{"formula": "nitrogen substituting for oxygen near the interface of amorphous SiO2 on amorphous InGaZnO4, model 2", "case": "distance from interface 1 into the amorphous InGaZnO4: 6.4 Å", "xc": "TASK", "remark": "one site in one model; a metastable level in HSE06; the glass itself may hold the carrier; includes a wider rearrangement of the stack; an unsure charge correction; the same calculation in HSE06 missed its lab check", "E_t − E_v (+3/+2), a-InGaZnO4 [eV]": 0.96}
{"formula": "near-interface oxygen vacancy in a-Al2O3/a-InGaZnO4", "case": "2.5 Å deep in the a-InGaZnO4 layer measured from interface 2, bonded to 1 Ga, 2 In and 1 Zn", "xc": "DFT-HSE06", "remark": "one site in one model; a metastable level; a nearby site is lower; a lower state of another sort isn't counted; not converged with the cell's size; this method missed its lab check", "E_t − E_v (+1/0), a-InGaZnO4 [eV]": 1.22, "trap level (+1/0) below E_C of a-InGaZnO4 [eV]": 1.40, "E_t − E_v (+1/0), a-Al2O3 [eV]": 1.12, "trap level (+1/0) below E_C of a-Al2O3 [eV]": 4.32}